First-principles data

According to rev-vdW-DF2, the band of the bend of OH bonded to Si (the lower in wavenumber of 2 such; 2 modes per cell) at the reacting site after the step O-HfCl3* + N2H4 → O-HfCl2(NHNH2)* + HCl (earlier: HfCl4 binds at O-H and loses Cl as HCl) on α-cristobalite SiO2(101) with 4.9 single silanols per nm² (1.6 nm² cell) (remark: not checked against measurements; the product may have lower forms; less sure, as it couples to atoms that were held) has a per-cell infrared absorption intensity for light polarized normal to the surface of 54 km/mol.